DFT results

## KCu(SO4)2 (P-1)
r2SCAN results
electron effective mass: 12.00 m_0

## C24H22Br6N4O2Pt (P-1)
r2SCAN+rVV10 results
electron effective mass: 3.10 m_0

## MnPbKCl₆ (C2/c)
r2SCAN+U+rVV10 results
electron effective mass: 6.80 m_0

## ScGdBa₃S₆ (R3̄c)
r2SCAN+rVV10 results
electron effective mass: 1.00 m_0

## NaPuSnCl6 (P-31c)
r2SCAN+rVV10 results
electron effective mass: 27.00 m_0

## Li2PdBr6 (P-31m)
r2SCAN+rVV10 results
electron effective mass: 2.80 m_0

## Li2MnIrO6 (C2)
r2SCAN+U results
electron effective mass: 12.00 m_0

## Na3Dy3PaS8 (R-3m)
r2SCAN results
electron effective mass: 0.95 m_0

## NiZnSrF₆ (P3̄1c)
r2SCAN+U results
electron effective mass: 2.20 m_0

## ScCaTlCl₆ (P3̄1c)
r2SCAN+rVV10 results
electron effective mass: 3.70 m_0

## Cu₂WSe₄ (copper tungsten selenide) (P4̄2m)
r2SCAN+rVV10 results
electron effective mass: 0.94 m_0

## UPaCs₂Se₆ (Fm3̄m)
r2SCAN+rVV10 results
electron effective mass: 2.50 m_0